With r2SCAN, we obtain for Sn₂Ni₃Sc₂ (space group R3m) a cell volume per atom of 16.7 Å³/atom.

Calculations on CsNi2Cu2Se2 (space group Cmmm) with PBE yield an E_f of -0.35 eV/atom.